(11$\bar{2}$0) rhombohedral LiO$_8$ surface (No. 166), half a layer of O termination above LiO$_4$ by r2SCAN+rVV10 => surface energy 0.34 J/m²
URhGa5(112) surface (P4/mmm), 2 Ga termination above URhGa by r²SCAN => surface energy 1.39 J/m²
(010) orthorhombic BaF$_4$OV surface (No. 43), F termination above OF by r2SCAN+U => surface energy 0.27 J/m²
(101) tetragonal Ge$_2$Pd$_2$Y surface (No. 139), half a layer of Y termination above Pd by r²SCAN => surface energy 1.32 J/m²